DFT results

When Ag5As in R32 is calculated with SevenNet-l3i5 (machine-learned potential), the energy of formation is 0.1 eV per atom.